Task: estimate the a learned potential, on slabs that it relaxed and DFT didn't result for Si3N4 (space group C2/m).
Answer: mean surface energy of the equilibrium shape, from slabs that a learned potential relaxed and DFT didn't 2.04 J/m², share of the equilibrium shape on its main form of face, from slabs that a learned potential relaxed and DFT didn't 41 %, flatness of the equilibrium shape, from slabs that a learned potential relaxed and DFT didn't 1.74, elongation of the equilibrium shape, from slabs that a learned potential relaxed and DFT didn't 1.02 and sphericity of the equilibrium shape, from slabs that a learned potential relaxed and DFT didn't 0.87

Q: What does a learned potential, on slabs that it relaxed and DFT didn't give for PrC12Br2 (space group Immm)?
A: The mean surface energy of the equilibrium shape, from slabs that a learned potential relaxed and DFT didn't is 0.33 J/m², the share of the equilibrium shape on its main form of face, from slabs that a learned potential relaxed and DFT didn't is 85 %, the flatness of the equilibrium shape, from slabs that a learned potential relaxed and DFT didn't is 17.16, the elongation of the equilibrium shape, from slabs that a learned potential relaxed and DFT didn't is 1.01 and the sphericity of the equilibrium shape, from slabs that a learned potential relaxed and DFT didn't is 0.33.

Q: What does a learned potential, on slabs that it relaxed and DFT didn't give for ordered Cd0.25Zn0.75Se (space group P-43m)?
A: The mean surface energy of the equilibrium shape, from slabs that a learned potential relaxed and DFT didn't is 0.54 J/m², the share of the equilibrium shape on its main form of face, from slabs that a learned potential relaxed and DFT didn't is 96 %, the flatness of the equilibrium shape, from slabs that a learned potential relaxed and DFT didn't is 1, the elongation of the equilibrium shape, from slabs that a learned potential relaxed and DFT didn't is 1 and the sphericity of the equilibrium shape, from slabs that a learned potential relaxed and DFT didn't is 0.92.

Q: What does a learned potential, on slabs that it relaxed and DFT didn't give for Bi3SnTi6Cs (space group C2/m)?
A: The mean surface energy of the equilibrium shape, from slabs that a learned potential relaxed and DFT didn't is 0.34 J/m², the share of the equilibrium shape on its main form of face, from slabs that a learned potential relaxed and DFT didn't is 78 %, the flatness of the equilibrium shape, from slabs that a learned potential relaxed and DFT didn't is 6.39, the elongation of the equilibrium shape, from slabs that a learned potential relaxed and DFT didn't is 1.02 and the sphericity of the equilibrium shape, from slabs that a learned potential relaxed and DFT didn't is 0.54.

Task: estimate the a learned potential, on slabs that it relaxed and DFT didn't result for Ru2Sr7O12 (space group Pbam) (face: (2 0 3)).
Answer: mean surface energy of the equilibrium shape, from slabs that a learned potential relaxed and DFT didn't 1.02 J/m², share of the equilibrium shape on its main form of face, from slabs that a learned potential relaxed and DFT didn't 48 %, flatness of the equilibrium shape, from slabs that a learned potential relaxed and DFT didn't 1.11, elongation of the equilibrium shape, from slabs that a learned potential relaxed and DFT didn't 1.12, sphericity of the equilibrium shape, from slabs that a learned potential relaxed and DFT didn't 0.90 and share of the equilibrium shape on {203}, from slabs that a learned potential relaxed and DFT didn't 48 %

Task: estimate the a learned potential, on slabs that it relaxed and DFT didn't result for B2O3 (space group R-3c).
Answer: mean surface energy of the equilibrium shape, from slabs that a learned potential relaxed and DFT didn't 0.25 J/m², share of the equilibrium shape on its main form of face, from slabs that a learned potential relaxed and DFT didn't 64 %, flatness of the equilibrium shape, from slabs that a learned potential relaxed and DFT didn't 3.58, elongation of the equilibrium shape, from slabs that a learned potential relaxed and DFT didn't 1 and sphericity of the equilibrium shape, from slabs that a learned potential relaxed and DFT didn't 0.69

Q: What does a learned potential, on slabs that it relaxed and DFT didn't give for Al3NaAs2Te2 (space group P-4m2) (face: (1 1 4))?
A: The mean surface energy of the equilibrium shape, from slabs that a learned potential relaxed and DFT didn't is 0.45 J/m², the share of the equilibrium shape on its main form of face, from slabs that a learned potential relaxed and DFT didn't is 55 %, the flatness of the equilibrium shape, from slabs that a learned potential relaxed and DFT didn't is 2.79, the elongation of the equilibrium shape, from slabs that a learned potential relaxed and DFT didn't is 1, the sphericity of the equilibrium shape, from slabs that a learned potential relaxed and DFT didn't is 0.77 and the share of the equilibrium shape on {114}, from slabs that a learned potential relaxed and DFT didn't is 13 %.

Q: What does a learned potential, on slabs that it relaxed and DFT didn't give for Ga5Bi3O12 (space group Ia-3d)?
A: The mean surface energy of the equilibrium shape, from slabs that a learned potential relaxed and DFT didn't is 1.23 J/m², the share of the equilibrium shape on its main form of face, from slabs that a learned potential relaxed and DFT didn't is 47 %, the flatness of the equilibrium shape, from slabs that a learned potential relaxed and DFT didn't is 1, the elongation of the equilibrium shape, from slabs that a learned potential relaxed and DFT didn't is 1 and the sphericity of the equilibrium shape, from slabs that a learned potential relaxed and DFT didn't is 0.96.

Task: estimate the a learned potential, on slabs that it relaxed and DFT didn't result for LaPt6 (space group R-3m) (face: (0 0 1)).
Answer: mean surface energy of the equilibrium shape, from slabs that a learned potential relaxed and DFT didn't 1.99 J/m², share of the equilibrium shape on its main form of face, from slabs that a learned potential relaxed and DFT didn't 21 %, flatness of the equilibrium shape, from slabs that a learned potential relaxed and DFT didn't 1.07, elongation of the equilibrium shape, from slabs that a learned potential relaxed and DFT didn't 1, sphericity of the equilibrium shape, from slabs that a learned potential relaxed and DFT didn't 0.96 and share of the equilibrium shape on {001}, from slabs that a learned potential relaxed and DFT didn't 21 %

Task: estimate the a learned potential, on slabs that it relaxed and DFT didn't result for Ru6Li7O18 (space group C2/m).
Answer: mean surface energy of the equilibrium shape, from slabs that a learned potential relaxed and DFT didn't 0.76 J/m², share of the equilibrium shape on its main form of face, from slabs that a learned potential relaxed and DFT didn't 30 %, flatness of the equilibrium shape, from slabs that a learned potential relaxed and DFT didn't 1.66, elongation of the equilibrium shape, from slabs that a learned potential relaxed and DFT didn't 1.22 and sphericity of the equilibrium shape, from slabs that a learned potential relaxed and DFT didn't 0.88

Q: What does a learned potential, on slabs that it relaxed and DFT didn't give for Cu3CoHf3Si2 (space group P-62m) (face: (0 0 1))?
A: The mean surface energy of the equilibrium shape, from slabs that a learned potential relaxed and DFT didn't is 2.25 J/m², the share of the equilibrium shape on its main form of face, from slabs that a learned potential relaxed and DFT didn't is 49 %, the flatness of the equilibrium shape, from slabs that a learned potential relaxed and DFT didn't is 1, the elongation of the equilibrium shape, from slabs that a learned potential relaxed and DFT didn't is 1.06, the sphericity of the equilibrium shape, from slabs that a learned potential relaxed and DFT didn't is 0.96 and the share of the equilibrium shape on {001}, from slabs that a learned potential relaxed and DFT didn't is 2 %.

Q: What does a learned potential, on slabs that it relaxed and DFT didn't give for BaPtO3 (space group Pbca)?
A: The mean surface energy of the equilibrium shape, from slabs that a learned potential relaxed and DFT didn't is 0.89 J/m², the share of the equilibrium shape on its main form of face, from slabs that a learned potential relaxed and DFT didn't is 48 %, the flatness of the equilibrium shape, from slabs that a learned potential relaxed and DFT didn't is 1.05, the elongation of the equilibrium shape, from slabs that a learned potential relaxed and DFT didn't is 2.94 and the sphericity of the equilibrium shape, from slabs that a learned potential relaxed and DFT didn't is 0.81.

Task: estimate the a learned potential, on slabs that it relaxed and DFT didn't result for Pt2Zr2Sc (space group I4/mmm).
Answer: mean surface energy of the equilibrium shape, from slabs that a learned potential relaxed and DFT didn't 1.87 J/m², share of the equilibrium shape on its main form of face, from slabs that a learned potential relaxed and DFT didn't 56 %, flatness of the equilibrium shape, from slabs that a learned potential relaxed and DFT didn't 1.08, elongation of the equilibrium shape, from slabs that a learned potential relaxed and DFT didn't 1 and sphericity of the equilibrium shape, from slabs that a learned potential relaxed and DFT didn't 0.94

Task: estimate the a learned potential, on slabs that it relaxed and DFT didn't result for K3PO4 (space group P213).
Answer: mean surface energy of the equilibrium shape, from slabs that a learned potential relaxed and DFT didn't 0.46 J/m², share of the equilibrium shape on its main form of face, from slabs that a learned potential relaxed and DFT didn't 72 %, flatness of the equilibrium shape, from slabs that a learned potential relaxed and DFT didn't 1, elongation of the equilibrium shape, from slabs that a learned potential relaxed and DFT didn't 1 and sphericity of the equilibrium shape, from slabs that a learned potential relaxed and DFT didn't 0.95

Task: estimate the a learned potential, on slabs that it relaxed and DFT didn't result for Al2BiPbO5F (space group P4/m).
Answer: mean surface energy of the equilibrium shape, from slabs that a learned potential relaxed and DFT didn't 0.53 J/m², share of the equilibrium shape on its main form of face, from slabs that a learned potential relaxed and DFT didn't 79 %, flatness of the equilibrium shape, from slabs that a learned potential relaxed and DFT didn't 1, elongation of the equilibrium shape, from slabs that a learned potential relaxed and DFT didn't 2.26 and sphericity of the equilibrium shape, from slabs that a learned potential relaxed and DFT didn't 0.79

Q: What does a learned potential, on slabs that it relaxed and DFT didn't give for Sn2ZrSe4 (space group Pnma)?
A: The mean surface energy of the equilibrium shape, from slabs that a learned potential relaxed and DFT didn't is 0.42 J/m², the share of the equilibrium shape on its main form of face, from slabs that a learned potential relaxed and DFT didn't is 41 %, the flatness of the equilibrium shape, from slabs that a learned potential relaxed and DFT didn't is 1.05, the elongation of the equilibrium shape, from slabs that a learned potential relaxed and DFT didn't is 1.62 and the sphericity of the equilibrium shape, from slabs that a learned potential relaxed and DFT didn't is 0.88.